Calculated properties

Crystal & Symmetry & Case & Functional & Remark & Result \\
\hline
cubic Cu & Fm-3m & He bound to a monovacancy, He coordination: 12 Cu, includes vacancy creation, reference state: gaseous He & RPBE on rescaled r2SCAN geometries & not checked against measurements & solution energy without ZPE correction 2.53 eV; solution energy including r2SCAN zero-point energy 2.60 eV \\
CH3C(C)CHC(CH2)CH2 + O → CH3C(C)CC(CH2)CH2 + OH reaction with all species adsorbed on Ru(10-15) & - & - & harmonic transition-state theory on rev-vdW-DF2 & this method missed its lab check on barriers & log10 of the forward rate constant in s⁻¹ at 200 °C, per site at unit coverages -1.8; log10 of the forward rate constant in s⁻¹ at 300 °C, per site at unit coverages 0.9; log10 of the forward rate constant in s⁻¹ at 400 °C, per site at unit coverages 2.8; base-10 logarithm of the per-site reverse rate constant in s⁻¹ at 300 °C and unit coverages 3.7 \\
wurtzite Al0.67Sc0.33N(0001) thin-film capacitor with its top and bottom Pt(111) electrodes shorted together & - & 8 cation planes thick, ordered alloy with zigzag chains of the rarer cation, fcc Pt strained to fit the film, single domain, with 1 N added for each outermost cation at its top interface, polarized away from the top interface & LDA on r2SCAN+rVV10 geometries & the same calculation in HSE06 missed its lab check; an interface reacted & n-type SBH (polarization away from the interface) 1.85 eV; electron barrier height for polarization directed toward the interface 1.73 eV; hole barrier height for polarization directed away from the interface 0.88 eV; φ_Bp at the interface where P points from the film into the electrode 1.00 eV \\
gaseous MoH2 & - & name: molybdenum dihydride & binary-encounter-Bethe (BEB) theory on Hartree-Fock orbitals with an ωB97M-V threshold & not checked against measurements; Hartree-Fock's electronic state may differ from DFT's & peak electron-impact TICS 6.77 Å²; electron energy at which the ionization cross section peaks 62 eV \\